According to MACE-MPA-0 (machine-learned potential), monoclinic Sc5CO5 (space group No. 12) (remark: without LO-TO splitting) has a top optical phonon of 577 cm⁻¹.
At the PET-OMat-S (machine-learned potential) level, orthorhombic V3C (space group No. 59) (remark: without LO-TO splitting) shows a top optical phonon of 755 cm⁻¹.
According to PET-OMat-S (machine-learned potential), RuCu2Al3 (space group P4/mmm) (remark: without LO-TO splitting) has a top optical phonon of 387 cm⁻¹.
According to PET-OMAD-S (machine-learned potential), hexagonal Ba2Zn2SiSn (space group No. 187) (remark: without LO-TO splitting) has a top optical phonon of 224 cm⁻¹.
At the DFT (PBEsol) level, NaPSe3 (space group P-1) (remark: without LO-TO splitting) shows a top optical phonon of 475 cm⁻¹.
At the PET-MAD-S 1.6 (machine-learned potential) level, monoclinic Sr3Zn2Sn4 (space group No. 12) (remark: without LO-TO splitting) shows a top optical phonon of 174 cm⁻¹.
At the DFT (PBEsol) level, cubic VIrAl2 (space group No. 225) (remark: without LO-TO splitting) shows a top optical phonon of 338 cm⁻¹.
At the rVV10 level, tetragonal SrBiSe2F (space group No. 129) (remark: without LO-TO splitting) shows a top optical phonon of 299 cm⁻¹.
At the MACE-MPA-0 (machine-learned potential) level, orthorhombic Mn5Ge (space group No. 65) (remark: doubtful: it relaxed to a cell whose proportions differ from the given one's by over 8%; without LO-TO splitting) shows a top optical phonon of 228 cm⁻¹.
According to MACE-MPA-0 (machine-learned potential), trigonal LaIrSbO6 (space group No. 149) (remark: without LO-TO splitting) has a top optical phonon of 626 cm⁻¹.
At the MACE-MPA-0 (machine-learned potential) level, hexagonal Ti4CrAlC2 (space group No. 187) (remark: without LO-TO splitting) shows a top optical phonon of 561 cm⁻¹.
At the DFT (PBEsol) level, cubic Ti3Ga2N (space group No. 213) (remark: without LO-TO splitting) shows a top optical phonon of 563 cm⁻¹.
At the MACE-MPA-0 (machine-learned potential) level, cubic Y2PdGa (space group No. 225) (remark: without LO-TO splitting) shows a top optical phonon of 130 cm⁻¹.
According to DFT (PBEsol), tetragonal Ti5Ru4Zn (space group No. 123) (remark: without LO-TO splitting) has a top optical phonon of 363 cm⁻¹.
According to PET-OMat-S (machine-learned potential), orthorhombic ordered Mg0.5Hg0.5S (space group No. 33) (remark: without LO-TO splitting) has a top optical phonon of 339 cm⁻¹.
At the SevenNet-l3i5+D3(BJ) (machine-learned potential) level, tetragonal antiperovskite Li2HOCl (remark: without LO-TO splitting) shows a top optical phonon of 3715 cm⁻¹.